First-principles data

Q: What does LDA give for an ultrathin sheet of SnZrS2Se2 (space group P2/m, #10) (2-layer)?
A: The vacuum work function is 6.28 eV.

Task: estimate the r2SCAN result for the (001) surface of Sc2TaNbO8 (space group Immm) (6.8 Å film).
Answer: surface formation energy 0.51 J/m2

Task: estimate the HSE06@PBE result for a neutral vacant Sn site (VSn) (site 3 of 4) in ordered SnS1.75Se0.25 (space group Pm, #6) (supercell of 24 atoms).
Answer: calculated max. energy gap near EF 1.096 eV and calculated E_LUMO − E_HOMO 1.096 eV

Q: What does SevenNet-l3i5+D3(BJ) (machine-learned potential) give for ZnMg2O3 (space group P21/m, #11)?
A: The ΔEf is -2.35 eV atom⁻¹.

Q: What does r2SCAN give for CoNiAl2 (space group Pmc21)?
A: The density of states N(E) averaged over approximately EF ± 0.2 eV is 0.623 states/eV per atom.

Task: estimate the MACE-MPA-0 (machine-learned potential) result for Pt3Pa (space group P63/mmc, #194).
Answer: wavenumber of the lowest-lying optical phonon at the Brillouin zone centre (negative if imaginary) 68.38 cm-1

Q: What does PBE give for the PdPtSbSn (11-20) surface (space group P3m1, #156) (4.1 Å thick)?
A: The density of states N(E) averaged over approximately EF ± 0.2 eV is 0.300 states/eV per atom.

Q: What does HSE06 give for a neutral interstitial O atom (O(i)) in Ga2BAl3N6 (space group P31m, #157) (supercell of 36 atoms)?
A: The calculated max. energy gap near EF is 4.327 eV and the calculated E_LUMO − E_HOMO is 4.327 eV.

Task: estimate the PBE result for Co3Ta3Ge2Si (space group P-62m, #189).
Answer: spin polarization near the Fermi level -4.95 % and largest single-site spin moment (m_max) 0.387 μ_B

Task: estimate the PBE+D3(BJ) result for Ga3AlAs4 (space group P-4m2) (under +1% of biaxial strain in the (001) plane).
Answer: calculated max. energy gap near EF 0.658 eV and calculated E_LUMO − E_HOMO 0.658 eV
When Ga0.75Al0.25As (alloy, F-43m) is measured, the band gap is 1.81 eV (film, 300 K, direct, reflectivity).

Q: What does HSE06 give for a sheet of ZrGeTe4 (space group Cmc21) (1 layer)?
A: The EA is 3.84 eV.

Task: estimate the PBEsol result for the marcasite-type NiAs2 (010) surface (11.5 Å thick).
Answer: mean NN distance 2.308 Å, z_max − z_min of the slab's atomic positions 10.17 Å and min. internuclear distance 2.275 Å